## ordered Cs₀.₂Na₀.₂Li₀.₆Cl in Pm
DFT (PBEsol) results
ion-clamped dielectric constant: 2.63
frequency of the softest optical mode at the Brillouin-zone center: 43 cm^-1
highest zone-centre vibrational frequency including the LO shift: 439 cm^-1
mean wavenumber of the polar vibrational modes: 113 cm^-1

## GaAuZr in F4̄3m
r2SCAN meta-GGA results
ion-clamped dielectric constant: 19.66
frequency of the softest optical mode at the Brillouin-zone center: 165 cm^-1
maximum phonon frequency ω_max: 206 cm^-1

## Ta₂AgLaO₇ in I4̄m2
r2SCAN meta-GGA results
ion-clamped dielectric constant: 4.35
frequency of the softest optical mode at the Brillouin-zone center: 44 cm^-1
highest zone-centre vibrational frequency including the LO shift: 906 cm^-1
mean wavenumber of the polar vibrational modes: 97 cm^-1

## MgSrSbH in P3m1
r2SCAN meta-GGA results
ion-clamped dielectric constant: 7.67
frequency of the softest optical mode at the Brillouin-zone center: 93 cm^-1
highest zone-centre vibrational frequency including the LO shift: 1150 cm^-1
mean wavenumber of the polar vibrational modes: 111 cm^-1